Simulation summary

Task: estimate the r2SCAN result for Sc5Ir4Pd (P4/mmm) (remark: metallic, and in good metals electrons carry most of the heat).
Answer: bulk-to-shear modulus ratio 2.23, longitudinal speed of sound 4.90 km s⁻¹, shear-wave speed cs 2.60 km s⁻¹, average elastic wave velocity vm 2.90 km s⁻¹, Debye characteristic temperature 337 K and minimum lattice contribution to the thermal conductivity 0.86 W/mK

Q: What does r2SCAN give for SrCuMn2Se4 (Cmcm)?
A: The elastic tensor component C44 is 3.5 GPa, the elastic tensor component C55 is 26.0 GPa and the elastic tensor component C66 is 24.0 GPa.